| Formula | Symmetry | Case | Theory | Substitutional energy [eV] |
|---|---|---|---|---|
| L12 TaRh3 | Pm-3m | Ti substituting for Rh, 1 in 24 | HSE06 | 0.15 |
| Hf3NbAl2C2 | P3m1 | Pb substituting for Al (next to 6 Al, 3 Hf and 3 Nb), 1 in 8 | PET-OMat-S (machine-learned potential) | 0.58 |
| Y2Pt3CuGe4 | C222, no. 21 | Ir-for-Pt substitution (4-fold site), 1 in 9 | PBEsol | 0.62 |
| Sr2InSn | P2_1/m, no. 11 | Hf-for-Sr substitution (next to 4 In and 3 Sn), 1 in 16 | PBEsol | 1.94 |